Calculated properties

IrPSi (No. 31) by r²SCAN => calculated energy gap 0.11 eV
B4Co4ThY (No. 123) by r²SCAN => magnetization M 0.00 μ_B/atom
Sc3NiCuSi (P21/m), no spin by r²SCAN => ΔH_f -0.54 eV atom⁻¹
CsGe4MgRb (No. 216) by r²SCAN => ΔH_f -0.20 eV atom⁻¹
Br3HSi (No. 62) by r2SCAN+D4 => magnetization M 0.00 μ_B/atom
Ni8Y2Zn9 (No. 166) by r²SCAN => ΔH_f -0.27 eV atom⁻¹
Mn2Se2S (R-3m) by r²SCAN => atomic volume 20.5 Å^3/atom
Mn2SbO6 (P42/mnm) by r2SCAN+rVV10 => ΔH_f -1.93 eV atom⁻¹